HSE06 ΔSCF on r2SCAN+rVV10 geometries predicts that a C atom (in C4H10GaO3; bonded to 2 H, O and C) of the adsorbed product of the step O-GaEt2* + O3 → O-GaEt(CH2CH2-OOOH)* (earlier: GaEt3 binds at O-H and loses Et as C2H6) on α-cristobalite SiO2(101) with 4.9 single silanols per nm² (coverage 0.61 per nm²) (remark: its lab check passed, but had no case like this; the product may have lower forms) has a BE(C 1s) relative to E_vac of the surface prior to adsorption (single-line experimental calibration) of 291.74 eV.